crystal	symmetry	method	remark	highest Γ-point phonon frequency [cm-1]
monoclinic CuCaBaO3	C2/m	SevenNet-l3i5 (machine-learned potential)	without LO-TO splitting	489